DFT results

Task: estimate the r2SCAN+rVV10 result for t-phase ZrO2 (P42/nmc) with 3.12% Be (cation-site basis) and 1.56% compensating O vacancies (O-site basis) (Zr31BeO63 SQS supercell, one configuration, matched to the polar phase's (111) plane at +2% biaxial strain, own lowest-energy orientation) (remark: the tetragonal cell is distorted, and is tetragonal only on average).
Answer: mean Bader charge of Be 1.76 e